Calculated properties

At the PBEsol level, a neutral silicon vacancy defect (site 2 of 4) in TiTaSi₄ (Amm2, orthorhombic) (30-atom cell, chemical potentials of the pure elements) shows a defect formation energy of -0.24 eV.